Compound & Space group & System & Functional & Remark & Result \\
\hline
rutile SnO$_{2}$ & - & interstitial Ru diffusion, charge state +3, unpaired electrons: 1 & HSE06 & r2SCAN's barrier changed by -0.32 eV from the smaller supercell to the larger, so it may not be converged in the cell's size; If the spin changes on the way, to 3 unpaired electrons, the barrier in r2SCAN could be as low as 1.95 eV; If the spin changes on the way, to 3 unpaired electrons, the barrier in HSE06 could be as low as 2.03 eV & migration energy (E$_{m}$) parallel to [1 -1 0] 2.35 eV \\
bixbyite Y$_{2}$O$_{3}$ & - & migration of the Ga$_{\mathrm{Y}}$–V$_{\mathrm{Y}}$ pair, charge state -3 & RPA+ on HSE06's orbitals & this method missed its lab check & E$_{mig}$ for diffusion in three dimensions 2.40 eV \\
diamond-cubic C & - & interstitial Pd diffusion, charge state 0 & RPA+ on r2SCAN's orbitals & r2SCAN's own value at that k-point differs by 0.65 eV from that with the cell's usual sampling, so the defect's levels disperse or its state differs & E$_{mig}$ for diffusion in three dimensions 3.86 eV \\
4H-SiC & - & interstitial Cr diffusion, charge state 0 & RPA+ on HSE06's orbitals & At the highest saddle the closed shell isn't the lowest electronic state; If the spin changes on the way, to 2 unpaired electrons, the barrier in r2SCAN in the smaller cell could be as low as 3.01 eV; If the spin changes on the way, to 4 unpaired electrons, the barrier in r2SCAN could be as low as 2.60 eV; If the spin changes on the way, to 4 unpaired electrons, the barrier in HSE06 could be as low as 2.50 eV; this method missed its lab check & ΔE$_{m}$ for migration in the (0 0 1) plane 3.45 eV \\
θ-Al$_{2}$O$_{3}$ & - & interstitial Br diffusion, charge state -1 & HSE06 & In r2SCAN a form with the displaced host atom further from the guest, or the host further rearranged, lies up to 0.5 eV below the lowest compact form & migration energy (E$_{m}$) parallel to [0 1 0] 1.32 eV \\
zinc blende GaAs & - & interstitial Mo diffusion, charge state +2, unpaired electrons: 2 & RPA+ on HSE06's orbitals & If the spin changes on the way, to 4 unpaired electrons, the barrier in r2SCAN could be as low as 1.17 eV; If the spin changes on the way, to 4 unpaired electrons, the barrier in HSE06 could be as low as 1.20 eV & E$_{mig}$ for diffusion in three dimensions 1.69 eV \\
ZnS & F-43m & Ru migration by the interstitial mechanism, zinc-blende, charge +2 & r²SCAN & If the spin changes on the way, to 2 unpaired electrons, the barrier in r2SCAN in the smaller cell could be as low as 1.80 eV; If the spin changes on the way, to 4 unpaired electrons, the barrier in r2SCAN could be as low as 1.71 eV; If the spin changes on the way, to 4 unpaired electrons, the barrier in HSE06 could be as low as 1.87 eV & barrier to long-range migration in three dimensions 2.13 eV \\
Ta$_{2}$CaO$_{6}$ & #62 & interstitial Ca diffusion, ion charge: 2, path: the easiest & r2SCAN on a learned potential's paths & - & migration energy 3.97 eV \\
K2S & - & K migration by the vacancy mechanism, antifluorite, charge -1 & RPA+ on r2SCAN's orbitals & not checked against measurements & migration energy for a nearest-neighbour jump of 3.70 Å 0.30 eV \\
zinc blende InP & - & migration of the Si$_{\mathrm{In}}$–V$_{\mathrm{In}}$ pair, charge state -2 & HSE06 & this method missed its lab check & E$_{mig}$ for diffusion in three dimensions 3.14 eV \\
orthorhombic YF$_{3}$ & - & interstitial Au diffusion, charge state -1 & r²SCAN & - & barrier to long-range migration in three dimensions 0.92 eV \\
Y3Al5O12 & Ia-3d & He migration by the interstitial mechanism, garnet, charge 0 & HSE06 & - & migration energy (E$_{m}$) parallel to [1 -1 1] 1.02 eV \\
monoclinic ZrO$_{2}$ & - & interstitial W diffusion, charge state +6 & r²SCAN & r2SCAN's barrier changed by -0.81 eV from the smaller supercell to the larger, so it may not be converged in the cell's size; The r2SCAN search in 96 sites also met a path whose top is at only about 2.0 eV & migration energy (E$_{m}$) parallel to [1 0 1] 2.24 eV; upper bound to the energy barrier for migration in three dimensions 2.90 eV \\
UCs$_{2}$O$_{4}$ & #139 & migration of the O vacancy, ion charge: -2, path: the easiest & r2SCAN on a learned potential's paths & - & migration energy 0.76 eV \\
MoS2 & P63/mmc & Na migration by the interstitial mechanism, bulk 2H, charge +1 & r²SCAN & r2SCAN's barrier changed by -0.16 eV from the smaller supercell to the larger, so it may not be converged in the cell's size & ΔE$_{m}$ for migration in the (0 0 1) plane 1.18 eV \\
tetragonal perovskite TiBaO$_{3}$ & - & migration of the Ba vacancy, ion charge: 2, path: the easiest & r2SCAN on a learned potential's paths & - & migration energy 4.24 eV \\
zinc blende BN & - & interstitial Al diffusion, charge state +1 & r²SCAN & At the highest saddle the closed shell isn't the lowest electronic state; this method missed its lab check & E$_{mig}$ for diffusion in three dimensions 4.08 eV \\
α-quartz SiO$_{2}$ & - & interstitial Zn diffusion, charge state 0 & CCSD(T) embedded in RPA+ & this method missed its lab check & energy barrier to migration along [0 0 1] 0.07 eV \\
SrTiO3 & I4/mcm & Pt migration by the interstitial mechanism, tetragonal, charge +2 & HSE06 & - & barrier to long-range migration in three dimensions 3.65 eV \\
bixbyite Sc$_{2}$O$_{3}$ & - & interstitial Cl diffusion, charge state +1 & CCSD(T) embedded in RPA+ & In earlier runs, with structures that HSE06 relaxed itself, its barrier was 2.03 eV, so r2SCAN's may not suit this or the later methods; this method missed its lab check & E$_{mig}$ for diffusion in three dimensions 2.07 eV \\
β-Si$_{3}$N$_{4}$ & - & interstitial Ga diffusion, charge state +1 & HSE06 & - & migration energy (E$_{m}$) parallel to [0 0 1] 0.04 eV \\
diamond-cubic Ge & - & interstitial Ni diffusion, charge state 0 & RPA+ on HSE06's orbitals & The program warned of gap_may_close & E$_{mig}$ for diffusion in three dimensions 0.30 eV \\
GeO2 & P42/mnm & S migration by the interstitial mechanism, rutile, charge 0 & r²SCAN & - & migration energy (E$_{m}$) parallel to [0 0 1] 0.90 eV; upper bound to the energy barrier for migration in three dimensions 1.71 eV \\
ZnSe & F-43m & F migration by the interstitial mechanism, zinc-blende, charge -1 & HSE06 & - & barrier to long-range migration in three dimensions 1.23 eV \\